C3TaTi2 (P-3m1)
functional: r²SCAN
V/N: 10 Å3/atom

AsSSc (P3m1)
functional: r²SCAN
V/N: 22 Å3/atom

GaHY (Cmcm), spin-orbit: if heavy
functional: r²SCAN
r2SCAN electron-phonon resistivity at 300 K in the lowest-resistivity direction, including any SOC correction: 23.33 μΩ-cm
resistivity anisotropy ρ_max/ρ_min (r2SCAN, with any spin-orbit correction): 1.57
ρph(77 K) from Ziman's resistivity formula: 4.83 μΩ-cm
r2SCAN phonon-limited temperature coefficient of resistivity α at 300 K with any correction for spin-orbit coupling: 0.397 % per K
τ_Drude (300 K, r2SCAN, SOC-corrected where applicable): 8.3 fs
plasma energy ħω_p calculated with r2SCAN, including any SOC shift: 4.51 eV

Ge2Si2BrCl (P-3m1)
functional: rev-vdW-DF2
V/N: 25 Å3/atom

C2CdLi2N4 (P-3m1)
functional: HSE
V/N: 12 Å3/atom

O17Sc4Si5Sr (P2_1/m)
functional: r2SCAN0
computed Eg^dir: 7.82 eV
computed band gap with SOC: 7.70 eV
calculated density: 3.58 g/cc
formation energy with respect to competing phases: 0 meV atom⁻¹

Ga2P4SnZn (I-42m)
functional: r²SCAN
shear modulus: 50 GPa
Young's modulus E: 124 GPa

Al2As4SeSnZn2(001) surface (I-4m2)
functional: r²SCAN
remark: may be polar
surface energy: 1.4 J/m2

SiC (silicon carbide) (P-3m1)
functional: r²SCAN
calculated density: 3.15 g/cc
formation energy with respect to competing phases: 134 meV atom⁻¹
cohesion energy: 6.31 eV atom⁻¹
expt.: SiC (phase not stated): cohesive energy = 1230 kJ/mol, or 6.374 eV per atom; SiC (α (6H), P63mc): density = 3.2 g/cm³

Be2RhTi (Fm-3m)
functional: r²SCAN
V/N: 11 Å3/atom

GeSc5Se5(20-1) surface (C2/m)
functional: r²SCAN
surface energy: 0.6 J/m2

Li3Be3As2P (P4/nmm), temperature: 300
functional: Boltzmann equation in the hybrid HSE06
average κL at 300 K (HSE06, BTE): 7.00 W m⁻¹ K⁻¹
lattice contribution to the thermal conductivity at 300 K, minimized over direction (Boltzmann equation, HSE06 hybrid functional): 2.32 W m⁻¹ K⁻¹
anisotropy factor κ_lat(max)/κ_lat(min) at T = 300 K from the BTE with the HSE06 hybrid functional: 4.03
phonon ⟨Γ/ω⟩ at 300 K (HSE06, BTE): 2.67 %
κC/(κP + κC) at 300 K (phonon BTE, HSE06): 4.84 %

AlInNa2Te4 (Pc)
functional: r2SCAN+rVV10
calculated density: 4.08 g/cc
cohesion energy: 3.08 eV atom⁻¹

AcN (actinium nitride) (Fm-3m)
functional: TASK
computed TASK lowest direct band gap minus fundamental band gap: 0.00 eV

Al2CdP4Si (I-42m)
functional: DD-r2SCANH with spin-orbit coupling
computed bandgap: 2.5 eV

ordered Zr0.25Ti0.75(111) surface (Pmmn)
functional: r²SCAN
surface energy: 2.1 J/m2

Cd3PbRh4 (Im-3m)
functional: GGA-PBEsol
shear modulus: 62 GPa
Young's modulus E: 166 GPa

Hf3TiSn4O12 (R-3)
functional: MPB, on r2SCAN with the gap of HSE06
smallest centre-to-centre separation of a waveguide pair at λ = 532 nm: 777 nm

O4SbSc (I-4m2)
functional: r²SCAN
shear modulus: 62 GPa
Young's modulus E: 164 GPa

SrPo2O2(BO3)2 (R-3m)
functional: r2SCAN+rVV10
min. optical phonon freq.: -188 1/cm
maximum phonon frequency ω_max at Γ (with NAC): 1411 1/cm

Ag9Ba (P-31m)
functional: r²SCAN
magnetic moment: 0.0 μ_B/atom

BeGeN2 (Pna21), (210) surface
functional: r²SCAN
remark: may be polar
surface energy: 2.3 J/m2

RbBePO4 (rubidium beryllium phosphate) (Pna2_1), (010) surface plane
functional: r²SCAN
surface energy: 0.6 J/m2

Pd9Zn10(110) surface (Immm)
functional: r²SCAN
work function Φ: 4.7 eV

Cl3InNb (R-3)
functional: r2SCAN+rVV10
bulk modulus: 22 GPa

Li7Nb7WO24 (R3)
functional: r2SCANh
computed bandgap: 5.1 eV

Mg2TiO3 (P31m)
functional: r²SCAN
calculated density: 4.23 g/cc
formation energy with respect to competing phases: 110 meV atom⁻¹
cohesion energy: 5.58 eV atom⁻¹

Al2HfTe4 (P63/mmc), (0001) surface
functional: r2SCAN+rVV10
surface energy: 0.1 J/m2

V2MoSe (P4/nmm), (001) surface
functional: r²SCAN
work function Φ: 4.2 eV

FMg3N3Nb (Pmmm)
functional: r2SCAN, for the best-conducting or the mean polarisation
lowest plasmon energy ħω_p (highest-conductivity or averaged polarization): 1.55 eV

BSc3Sn (Pm-3m)
functional: r²SCAN
enthalpy of formation: -0.7 eV atom⁻¹

AsGa2Ge (P-4m2)
functional: r²SCAN
enthalpy of formation: -0.1 eV atom⁻¹